DFT results

At the HSE06 on r2SCAN geometries level, an O atom (bonded to 3 In and 1 Zn at 2.11 to 2.49 Å) in InGaZnO₄ (amorphous, quench rate = 3 K/ps) (undefected host, quenched structure no. 5) (remark: such values missed their lab check; a learned potential made the glass) shows a ¹⁷O QCC (C_Q) of 5.24 MHz.

According to DFT (LDA), a PtSe₂ bilayer with antiparallel layers shifting laterally from AbC AcB to AbC BaC stacking order (ε_biaxial = +4%, registry given bottom first, anions in caps) (remark: the same calculation in r2SCAN+rVV10 missed its lab check) has a Frenkel–Kontorova width of a shear-type domain wall of 2.64 nm.

According to HSE06 on r2SCAN+rVV10 geometries, polar Pca2₁ orthorhombic Hf₀.₅Zr₀.₅O₂ ((111) film, in-plane biaxial strain +3%, a single quasi-random Hf₁₆Zr₁₆O₆₄ configuration, best (lowest) unconstrained path found for reversing P in 32 f.u.) has a calculated band-gap energy (at the transition state) of 5.79 eV.

According to transition-state theory on r2SCAN+rVV10, the reaction N-H* + HfI4 → N-HfI3* + HI on β-Si₃N₄(0001) with 6.0 OH/nm² and 6.0 NH/nm² (1.50 nm² supercell, gas pressure 10 Pa) (remark: this method missed its lab check on sticking probabilities; includes a surface proton's move; other bonds change too; the saddle may be that of another motion; the slab has a lower form; with estimated vibrations) has a lg(A/s⁻¹) for the forward reaction of the adsorbed reactant, T = 250 °C of 13.4 and a log10 of the rate constant from the adsorbed state in s⁻¹ at 250 °C of -9.1.

According to r2SCAN+rVV10, the reaction Hf* + 4 F* + Zn(C2H5)2(g) → Hf vacancy + HfF3(C2H5)(g) + ZnF(C2H5)(g) at a top Hf atom (originally bonded to 6 F) on a-HfF₄ (lateral cell area of 1.39 nm²) (remark: this method missed its lab check on which materials etch; one site of one small amorphous model) has an energy of the overall reaction per atom removed of 4.02 eV.

According to rev-vdW-DF2//r2SCAN+rVV10, WOCl₄ on an unpassivated Ge(100) wafer surface, p(2×2) with buckled dimers (coverage 0.78 × 10¹⁴ cm⁻², molecular state) (remark: the same calculation in r2SCAN+rVV10 missed its lab check; at best metastable, as a reacted form is lower in r2SCAN+rVV10) has an adsorption energy, defined as E(adsorbate/surface) − E(surface) − E(free adsorbate) of -1.28 eV.

At the DFT-r2SCAN level, an O atom (neighbours Ga at 1.89 Å (which has 4 O), In at 2.20 Å (5 O), In at 2.27 Å (6 O), In at 2.34 Å (6 O); 3.32 Å from the defect) at an O vacancy holding one H (charge 0; as H on metal; the missing O was bonded to 1 In and 2 Ga; nearest metals Ga at 1.9 Å, In at 2.1 Å, Ga at 2.1 Å, Ga at 3.1 Å and Ga at 3.6 Å) in amorphous indium-gallium oxide (1:5 In:Ga) (remark: not checked against measurements; a learned potential made the glass; this form is never the stable one in HSE06) shows a ¹⁷O Fermi contact term of -58.4 MHz, a ¹⁷O hyperfine principal value (smallest in magnitude) of -49.5 MHz, an intermediate-magnitude principal value of the ¹⁷O hyperfine tensor of -49.6 MHz and a ¹⁷O hyperfine coupling A_zz (largest-magnitude principal value) of -76.2 MHz.

At the optB88-vdW//rev-vdW-DF2 level, an adlayer of dmap on Al-terminated θ-CuAl2(001) (1.46 nm² cell, dmap: 1-dimethylamino-2-propoxide) (remark: not checked against measurements; the surface itself rearranges; may be far too high, as forms that rebuild the surface were set aside) shows an adlayer energy of formation normalised per adsorbate, 4.8 adsorbates per nm², reference gases CH₄, H₂O, NH₃ and H₂ of 3.17 eV.

According to DFT (LDA), an antiparallel bilayer of WSi2N4 on MoSi2N4 in AbBcBbA BaAcAaB stacking (sites lettered from the bottom, anions in capitals, strained to a common lattice) (remark: not checked against measurements) has a VBM relative to the vacuum level above of -5.343 eV and a CBM vs. vacuum (top surface) of -3.826 eV.

At the harmonic transition-state theory on r2SCAN+rVV10//rev-vdW-DF2 level, the decomposition of surface-bound SiHCH₃ to surface-bound CH₃ and SiH on silicon-terminated C54-TiSi₂(111) (remark: the same calculation in rev-vdW-DF2 missed its lab check on barriers) shows a base-10 logarithm of the forward reaction rate constant in s⁻¹ at 200 °C of -3.9, a base-10 logarithm of the forward reaction rate constant in s⁻¹ at 300 °C of -1.2, a base-10 logarithm of the forward reaction rate constant in s⁻¹ at 400 °C of 0.7 and a log10 of the site-normalized backward rate constant in s⁻¹ at unit coverages, 300 °C of 2.8.

According to scalar-relativistic r2SCAN, an isolated neutral Sr–Pb atom pair (state: lowest found, energy reference: free atoms) (remark: not checked against measurements) has an interaction energy at a separation of 0.35 Å of 10557.4 eV, an interaction energy at a separation of 0.4 Å of 7286.8 eV, an interaction energy at a separation of 0.45 Å of 5116.2 eV, an interaction energy at a separation of 0.5 Å of 3655.8 eV, an interaction energy at a separation of 0.6 Å of 2008.2 eV and an interaction energy at a separation of 0.7 Å of 1185.9 eV.

According to r2SCAN+rVV10, Si₀.₅Ge₀.₅(100)-(2×1) with one H on each dimer atom, after exchanging 3.3 H per nm² for Br (lateral cell area of 1.23 nm²) (remark: from a provisional projection; one random arrangement of the alloy) has an average ICOHP of intact back bonds to Ge and Si before modification, for surface Si that bonds to 1 added Br of -5.32 eV and an average ICOHP of intact back bonds to Ge and Si after modification, for surface Si bonded to 1 added Br of -5.29 eV.

At the B3LYP-D4/C-PCM level, the second intermediate in the aqueous cleavage of the Si-As bond of Si(OH)3-AsH2 (a cluster model of arsenic-doped silicon) by OH⁻ (3 further explicit waters, etchant at 1 mol/L, associative path; at this point: with the bond broken and a new group on the center) shows a Si–As_LG distance (LG: leaving group) of 3.975 Å.

At the transition-state theory on ωB97M-V//r2SCAN+rVV10 with a CCSD(T) cluster correction level, the reaction SiHCl(g) + H* → SiH2Cl* (insertion in a surface bond) at a surface Si atom at a step's edge on H-terminated Si(001)-(2×1) stepped surface whose SB step edges are not rebonded (4.73 nm² slab cell) (remark: not checked against measurements) shows a lg(r/s⁻¹) per free surface site, gas → TS, 1 Torr, 400 °C of 3.4, a lg(r/s⁻¹) per free surface site, gas → TS, 1 Torr, 600 °C of 2.9, a lg(r/s⁻¹) per free surface site, gas → TS, 1 Torr, 800 °C of 2.7, a lg(r/s⁻¹) per free surface site, gas → TS, 1 Torr, 1000 °C of 2.6, a log10(k/s⁻¹) from the adsorbed state at 400 °C of 10.9 and a log10(k/s⁻¹) from the adsorbed state at 600 °C of 11.3.

According to rev-vdW-DF2, one Bi atom on free-standing monolayer 1H-TaS2 with one S vacancy in the upper face (where it lands from above, in a periodic sheet of 47 atoms) has a φ on the metal-atom side of 5.73 eV.

At the transition-state theory on r2SCAN+rVV10 level, MoOCl4 adsorbed on a-MoO₃ surface (4.1 OH nm⁻²) representing the native oxide of molybdenum (1.46 nm² supercell, gas pressure 10 Pa) (remark: not checked against measurements; one patch of a glass that a learned potential made) shows a log10 of the equilibrium fractional coverage by the intact molecule at 250 °C, ignoring reactions of -4.8.

According to ωB97M-V//r2SCAN+rVV10, the reaction RuO4 → RuO4 (which only trades O with the surface, and is left with no bond to it) on Si-CH₃-terminated amorphous SiO₂ (4.1 groups per nm²) (lateral cell area: 1.45 nm²) (remark: r2SCAN+rVV10 missed its lab check on barriers; a lower path may exist; its electronic state is in doubt; may include the release of crowding strain; one patch of a glass that a learned potential made; the saddle may be that of another motion; the slab may have a lower form) has a transition-state level, with the zero of energy at the separated reactants of 2.11 eV.

According to r2SCAN+rVV10, Al₀.₆₇Sc₀.₃₃N (wurtzite), Ga content 8.33% of cation sites (fully relaxed, single Al₂₈Sc₁₆Ga₄N₄₈ SQS) has an ECN of N of 3.8 and an average bond length l_av of N of 1.951 Å.

At the DFT-r2SCAN level, an O atom (bonded to 1 In and 2 Ga; 3.27 Å from the defect) at an O vacancy (charge 0; the missing O was bonded to 1 In, 1 Ga and 1 Zn; nearest metals Ga at 1.5 Å, Zn at 1.6 Å, In at 2.1 Å, In at 3.2 Å and In at 3.4 Å) in amorphous InGaZnO_x (In/Ga/Zn molar ratio 4/2/3) (remark: such values missed their lab check; a learned potential made the glass) shows a ¹⁷O QCC (C_Q) of -4.92 MHz and a quadrupole asymmetry parameter η of 0.72.

At the DFT-HSE06 level, a P-on-O substitution in monoclinic hafnia (charge 0, spin 1/2, on the O site with 3 Hf at a mean 2.08 Å, about C1 symmetry, nucleus: O with 3 Hf at 2.06 to 2.15 Å, 3.12 Å from the atom with the most spin) (remark: this charge is never the stable one) shows an isotropic ¹⁷O hyperfine constant A_iso of -8.71 MHz, an axial component of the ¹⁷O hyperfine tensor, (A∥ − A_iso)/2 of -3.14 MHz, a nuclear quadrupole coupling constant of ¹⁷O of -0.81 MHz, a η of 0.60, a Voronoi spin population of the atom of 0.028 electrons and a s-orbital spin population in the atom's PAW sphere of 0.001 electrons.

At the harmonic transition-state theory on RPBE//rev-vdW-DF2 level, *MoO₂(NH)Br₂ → *MoO₂Br₂ + *NH on β-Mo₂N(001) (Mo/N-terminated) shows a base-10 logarithm of the forward reaction rate constant in s⁻¹ at 200 °C of 0.2, a base-10 logarithm of the forward reaction rate constant in s⁻¹ at 300 °C of 2.5, a base-10 logarithm of the forward reaction rate constant in s⁻¹ at 400 °C of 4.1 and a log10 of the site-normalized backward rate constant in s⁻¹ at unit coverages, 300 °C of -6.1.

At the DFT-r2SCAN level, an interstitial Ni atom in rhombohedral Pb₂ZrTiO₆ (PZT 50/50) in #160 shows a Bader charge of the Ni atom in charge state +4 of 1.11 e, a Bader charge of the Ni atom in charge state +3 of 1.16 e, a Bader charge of the Ni atom in charge state +2 of 0.96 e, a Bader charge of the Ni atom in charge state +1 of 0.71 e and a Bader charge of the Ni atom in charge state 0 of 0.34 e.

At the DLPNO-CCSD(T)/CBS//B3LYP-D4 plus ωB97M-V/SMD solvation level, the aqueous cleavage of the Si-C bond of Si(OH)3-CH2NH2 (a cluster model of a low-k film, as made or after a plasma) by OH⁻ (plus 3 explicit H2O, etchant conc. 1 M, proceeding associatively) (remark: this method missed its lab check) shows a Gibbs free energy of association of the separated reactants into the reactant complex at 25 °C of -10.1 kJ mol⁻¹, a Gibbs free energy of the first transition state (Si-O bond formation) relative to the separated reactants at 25 °C of 71.6 kJ mol⁻¹, a Gibbs free energy change for forming the intermediate adduct from the separated reactants at 25 °C of 43.7 kJ mol⁻¹, a G_rel(TS2) at 25 °C (Si–C bond rupture and H transfer, separated reactants = 0) of 92.8 kJ mol⁻¹ and a Gibbs free energy change from the separated reactants to the product complex at 25 °C of -126.0 kJ mol⁻¹.

According to RPBE, Hf segregated at the Σ5 (310)[001] symmetric tilt grain boundary in bcc Mo (areal solute density 1/0.78 nm⁻²) (remark: only its sign in r2SCAN was checked against measurements) has a Rice-Wang embrittlement energy per solute atom, signed negative for embrittlers and positive for cohesion enhancers, solute at its lowest-energy site on either fracture surface of -0.51 eV.